DFT results

Q: What does HSE06 give for MoCu2Ag (P4/mmm, No. 123) (remark: doubtful: it includes the strain energy of another functional's geometry)?
A: The formation energy is 0.27 eV per atom.

Q: What does PBEsol+D3(BJ) give for KAlGe (P-6m2, No. 187)?
A: The calculated smallest direct gap is 0.676 eV.

Q: What does LDA give for AuSn2 (Fm-3m) (remark: doubtful)?
A: The mean Fermi velocity is 9.598 10⁵ m/s.

Q: What does r²SCAN0 give for B3 BeTe?
A: The calculated band gap is 3.58 eV.
When BeTe (F-43m) is measured, the band gap is 2.8 eV.

Task: estimate the BLYP result for CdHg5S2Se4 (P1).
Answer: calculated band gap 0.00 eV

Task: estimate the SevenNet-0 (machine-learned potential) result for TiAgZn (P-6m2).
Answer: shear modulus (Hill average) 22.72 GPa, Young's modulus (Hill average) 63.57 GPa, elastic constant C11 145.2 GPa, elastic constant C12 113.6 GPa, elastic constant C13 71.29 GPa and elastic constant C33 146.0 GPa

Q: What does MACE-MPA-0 (machine-learned potential) give for ZnLaPt (P4/nmm) (remark: without LO-TO splitting)?
A: The highest zone-center phonon is 143 cm⁻¹.

Q: What does HSE06+D3(BJ) give for TiSnPtSe6 (Cm, No. 8)?
A: The calculated smallest direct gap is 0.831 eV and the hole mass (harmonic mean over directions) is 0.337 m_e.

Q: What does HSE06 give for Pb2SeS (C2/m, No. 12)?
A: The volume is 28.0 Å³ per atom.

Task: estimate the PBEsol+DMFT result for SnFe2I6 (C2/m, No. 12).
Answer: largest lasting moment of a d shell in the paramagnet 3.887 μB and largest instantaneous moment of a d shell 3.903 μB

Q: What does RS-DDH give for BaSrCdTeO6 (Cm) (on the lattice of BaSrZnTeO6)?
A: The calculated smallest direct gap is 4.417 eV.

Q: What does HSE06 give for PbCdSn2Se4 (C2/m, No. 12) ((010) biaxial strain, ε = +3%)?
A: The calculated smallest direct gap is 1.089 eV, the energy relative to the unstrained cell is 11.50 meV/atom and the mean in-plane stress, positive in tension is 2.075 GPa.

Task: estimate the PBEsol result for Mo3Sn (P4/mmm, No. 123).
Answer: resistivity times mean free path, ρλ (in the basal plane) 6.928 10⁻¹⁶ Ω m² and resistivity times mean free path, ρλ (along c) 6.446 10⁻¹⁶ Ω m²

Q: What does HSE06 give for Y3CuSi2Al3 (P-62m, No. 189)?
A: The volume is 19.2 Å³ per atom.

Q: What does r²SCAN+rVV10 give for VMoS2Se2 (P-6m2, No. 187)?
A: The lowest optical phonon at the zone centre (negative if imaginary) is 30.03 cm⁻¹.

Q: What does mBEEF give for Rb5NaO2Te (P4/mmm)?
A: The electron effective mass is 0.47 electron masses.

Task: estimate the r2SCAN result for LaLuInF7 (Amm2, No. 38).
Answer: electron effective mass 1.08 electron masses

Task: estimate the MACE-MPA-0 (machine-learned potential) result for Na2AgAuSe2 (P-6m2, No. 187).
Answer: shear modulus (Hill average) 7.66 GPa, Young's modulus (Hill average) 21.33 GPa, elastic constant C11 78.12 GPa, elastic constant C12 67.75 GPa, elastic constant C13 15.74 GPa and elastic constant C33 25.58 GPa

Q: What does HSE06 give for Ru2Co2Ni (P2/m, No. 10) ((001) biaxial strain, ε = -1%)?
A: The magnetic moment is 1.31 μB per atom.

Q: What does optB88-vdW give for CdZn5Te6 (P3m1, No. 156)?
A: The calculated smallest direct gap is 0.807 eV.

Task: estimate the MACE-MPA-0 (machine-learned potential) result for BaSrGa4O8 (P-31m).
Answer: elastic constant C44 37.59 GPa, highest zone-centre vibration of the computed cell 783.6 cm⁻¹, Poisson's ratio (Hill average) 0.320, longitudinal speed of sound in a polycrystal 5.219 km/s, transverse speed of sound in a polycrystal 2.686 km/s and elastic Debye temperature 361.8 K

Q: What does r2SCAN give for MgSb4O8 (P-1, No. 2)?
A: The density is 5.660 g/cm³, the mean distance to the nearest neighbour is 2.037 Å, the lattice constant a is 6.031 Å, the lattice constant b is 6.047 Å, the lattice constant c is 6.491 Å and the mean distance from the Sb site to its 6 nearest neighbours is 2.288 Å.

Task: estimate the HSE06 result for NaLiTeO4 (I-4) (+0.8% uniaxial strain along [110]).
Answer: lattice constant c 8.054 Å, density 3.173 g/cm³, mean distance to the nearest neighbour 1.915 Å, shortest distance from Te to its first shell of neighbours 1.811 Å, longest distance from Te to its first shell of neighbours 1.811 Å and mean transverse strain -0.334 %

Task: estimate the AM05 result for CoIrNi2Cu8 (I4/mmm, No. 139).
Answer: calculated band gap 0.00 eV

Q: What does r2SCAN give for PtTa2S3Se3 (P3m1, No. 156) (remark: doubtful: it includes the strain energy of another functional's geometry)?
A: The formation energy is -0.82 eV per atom.

Task: estimate the HSE06 result for VPt2Ag (P4/mmm).
Answer: lowest optical phonon at the zone centre (negative if imaginary) 80.66 cm⁻¹

Task: estimate the r2SCAN result for MgCd2Hg2Se5 (I-4m2) (-3.6% uniaxial strain along [110]).
Answer: lowest optical phonon at the zone centre (negative if imaginary) 13.57 cm⁻¹

Q: What does PET-MAD-S 1.6 (machine-learned potential) give for CuF3 (P6_322, No. 182) ((10-10) biaxial strain, ε = -2%) (remark: without LO-TO splitting)?
A: The highest zone-center phonon is 552 cm⁻¹.

Q: What does PBEsol give for Ta2Nb3C2N3 (P-6m2, No. 187)?
A: The calculated band gap is 0.00 eV.

Q: What does HSE06 give for LuPO4 (P4/nbm, No. 125)?
A: The calculated smallest direct gap is 6.758 eV.
Experiment gives LuPO4 (I41/amd) a band gap of 8.27 eV (approximate value).

Q: What does HSEsol give for GaAlB3N5 (R3m, No. 160)?
A: The calculated smallest direct gap is 4.868 eV, the hole mass (harmonic mean over directions) is 0.916 m_e, the shear modulus (Hill average) is 179.7 GPa, the Young's modulus (Hill average) is 447.5 GPa, the elastic constant C11 is 533.7 GPa and the elastic constant C12 is 176.6 GPa.

Task: estimate the SevenNet-0 (machine-learned potential) result for Hf2CB (P4/nmm).
Answer: formation energy -0.74 eV per atom